First-principles data

- SiO₂/4H-SiC(112̄0), Si atom (bonded to 3 O at 1.61 to 1.67 Å and 1 Si at 2.37 Å; 1.1 Å from the defect's centre; 2.1 Å into the amorphous SiO2 from the interface) at an O vacancy (charge -2; 2.0 Å into the amorphous SiO2 from the interface) in a stack: PBEsol ΔSCF on HSE06 geometries (remark: atoms' shifts narrowly missed their lab check; one small model of the interface; its carriers may lie in a trap of the stack's own; the defect has rebonded away from its first site; the frozen core made Si's shifts 12% too large in test molecules; includes this model's interface dipole; not converged with the cell's size) core-level Si 2p binding-energy shift (relative to the mean line inside the 4H-SiC without the defect) -0.66 eV, initial-state part of the Si 2p shift (relative to the mean line inside the 4H-SiC without the defect) -1.51 eV